First-principles data

[HSEsol] NpGa3 (P4/mmm, No. 123), [110] axis strained by +2.25%, remaining dimensions unchanged (remark: not the ground state): calculated band gap = 0.00 eV